First-principles data

reaction HCl* → Cl* + H* on Si-terminated tetragonal MoSi2(112) precovered with 3.2 Cl per nm², slab cell with a surface area of 1.24 nm² / RPBE//rev-vdW-DF2 (remark: not checked against measurements) / reaction energy relative to isolated adsorbed species, without coadsorbate interactions -1.14 eV
scission of SiClF₂* into SiClF* and F* on the (100) face of the δ phase of Ni₂Si terminated by Ni (axes b < a < c) / r²SCAN+rVV10//rev-vdW-DF2 (remark: not checked against measurements) / reaction energy relative to isolated adsorbed species, without coadsorbate interactions 0.66 eV
the reaction BH2OH* → BHOH* + H* on W(110) / rev-vdW-DF2 (remark: not checked against measurements) / reaction energy relative to isolated adsorbed species, without coadsorbate interactions -0.10 eV
CH₃NH(ads) → CH₂NH(ads) + H(ads) on CoSi₂(110) with mixed Co/Si termination / r²SCAN+rVV10//rev-vdW-DF2 (remark: not checked against measurements) / reaction energy relative to isolated adsorbed species, without coadsorbate interactions 0.40 eV
bare TiN(100), reaction HCOOH → O2CH* + H* (by O-H scission, with the H going to the surface's N), 1.16 nm² cell / optB88-vdW//r²SCAN+rVV10 (remark: not checked against measurements) / energy of the adsorbed products relative to the separated reactants -1.70 eV
the reaction AlH(CH2CHCH2)* → Al(CH2CHCH2)* + H* on Al/Ni-terminated NiAl(110) / rev-vdW-DF2 (remark: this method puts whole depositions too far uphill) / reaction energy relative to isolated adsorbed species, without coadsorbate interactions -0.12 eV
the reaction CH3CH* → CH2CH* + H* on Co/Si-terminated CoSi(100) / rev-vdW-DF2 (remark: not checked against measurements) / reaction energy relative to isolated adsorbed species, without coadsorbate interactions -0.10 eV
otherwise H-covered Si(001)-2×1, with its top three layers of Ge, reaction Cl* + H* → HCl(g) (recombinative desorption) with one atom from each of two neighbouring top atoms that aren't dimerised (GeH-Cl and GeH-H), in-plane supercell area 2.36 nm² / r²SCAN+rVV10 (remark: not checked against measurements) / energy of reaction to the separated products 0.50 eV / energy of reaction to the adsorbed products (desorption not included) 0.35 eV / energy cost of desorbing the gaseous product from the surface 0.15 eV